Calculated properties

Q: What does r2SCAN give for TiNbAl4 (space group Pm) (remark: doubtful)?
A: The energy of mixing from TiAl2 and NbAl2 in the Cmmm structure is -9.212 meV/atom.